First-principles data

Calculations on substitutional yttrium on the indium site (Y_In) in cubic indium phosphide in F4̄3m, #216 (charge state 0) with r²SCAN yield a Bader charge of P (mean over 4 atoms 2.7 Å from the defect's centre) of -1.07 e, a Bader charge of In (mean over 11 atoms 4.2 Å from the defect's centre) of 0.82 e and a Bader charge of P (mean over 4 atoms 4.9 Å from the defect's centre) of -0.82 e.
With r²SCAN, we obtain for P bound to the Os vacancy in OsAl intermetallic in Pm3̄m, #221 (P coordinated by 7 Os and 4 Al, one Al displaced from its lattice site onto the Os sublattice) a Bader charge of P of -0.20 e and a Bader volume of P of 12.0 Å³.